PET-OMAD-S (machine-learned potential) gives Sr2Ir2GaSn [#99] a Hill shear modulus of 36.20 GPa, a Young's modulus E in the Hill approximation of 86.79 GPa, an elastic modulus C11 of 126.2 GPa, an elastic modulus C12 of 29.85 GPa, an elastic modulus C13 of 23.62 GPa and an elastic modulus C33 of 57.39 GPa.
PET-MAD-S 1.6 (machine-learned potential) predicts that Fr2PI4Br [#107] has an E_form of -1.13 eV per atom.
r2SCAN meta-GGA predicts that MgHfZnGa [#47] (ε_biax = +1.5% in the (010) plane) has a longest Zn bond length in the first coordination shell of 2.994 Å and an out-of-plane strain ε⊥ for the (010) orientation of -1.034 %.
r2SCAN meta-GGA gives ScAg3As2O8 [#12] an atomic volume of 13.3 Å^3/atom.
MACE-MPA-0 (machine-learned potential) gives Heusler Co2MnGa (uniaxial strain ε = -0.8% along [110]) an atomic volume of 11.8 Å^3/atom.
HSEsol gives MgTiZnGa [Pmmm] an atomic volume of 15.7 Å^3/atom.
r2SCAN meta-GGA predicts that Rh2Bi2SeS [P21] has a me* of 0.43 m_e.
PET-OMat-S+D3(BJ) (machine-learned potential) predicts that Ga2Al3P5 [#119] has an E_form of -0.51 eV per atom.
HSE06 hybrid DFT gives GeTiO4 [#9] an atomic volume of 21.4 Å^3/atom.
DFT (PBEsol) predicts that Sr2LaYAg2Se6 [Cm] has an atomic volume of 26.0 Å^3/atom.
r2SCAN meta-GGA gives ScPtZn [I4mm] a product of resistivity and electron mean free path in the ab plane of 14.38 10⁻¹⁶ Ω m² and a c-axis resistivity scaling figure of merit (ρ0λ) of 30.43 10⁻¹⁶ Ω m².
DFT (PBEsol) predicts that InGaAl2N4 [#82] (ε_biax = +1.5% in the (001) plane) has a minimum optical phonon frequency ω_min at the Γ point (imaginary modes negative) of 177.3 cm^-1.
PET-MAD-S 1.6 (machine-learned potential) predicts that Pt5Pd [#65] (+4.5% [001]/[100] shear strain) has a minimum optical phonon frequency ω_min at the Γ point (imaginary modes negative) of 91.92 cm^-1.
r2SCAN meta-GGA gives wurtzite-derived ZnSiN2 an E_form of -0.97 eV per atom.
DFT (PBEsol) gives Mn2WSi [#40] an atomic volume of 12.0 Å^3/atom.
r2SCAN meta-GGA predicts that Cu3Te2 [#99] has a ρ_calc of 7.549 g/cm3, an average nearest-neighbor distance of 2.620 Å, a unit-cell edge length a of 4.058 Å, a c-axis lattice parameter of 5.957 Å and an average distance from the Cu site to its first coordination shell of 2.731 Å.
HSE06 hybrid DFT gives Cu2ScInW4O16 [C2] an E_form of -2.04 eV per atom.
HISS gives FeAlGe [#129] a density of electronic states g(E) within roughly 0.4 eV on either side of the Fermi level of 0.283 states/eV per atom.
MACE-MPA-0 (machine-learned potential) gives MgMn3SeSTe2 [Pm] (remark: not the ground state) a Hill shear modulus of 14.79 GPa, a Young's modulus E in the Hill approximation of 39.89 GPa, a νH of 0.349, a polycrystalline longitudinal sound velocity of 3.977 km/s, a vt (polycrystal) of 1.916 km/s and a θD from the mean sound velocity of 209.6 K.
r2SCAN meta-GGA gives GaAlNAs [P2221] (remark: doubtful) a room-temperature resistivity of 80.2 μΩ·cm.
r2SCAN meta-GGA gives LaSc3S4 [#221] (ε_biax = +1.5% in the (001) plane) an atomic volume of 20.7 Å^3/atom.
MACE-MPA-0 (machine-learned potential) predicts that Ti2Pt2Ni2InAl [#115] (pressurized to 6 GPa) has a minimum optical phonon frequency ω_min at the Γ point (imaginary modes negative) of 77.39 cm^-1.
rVV10 predicts that In2Bi2Se5 [#164] (ε_biax = -4.5% in the (0001) plane) has an atomic volume of 27.3 Å^3/atom.
AM05 gives TaMo5 [#164] a density of electronic states g(E) within roughly 0.2 eV on either side of the Fermi level of 0.526 states/eV per atom.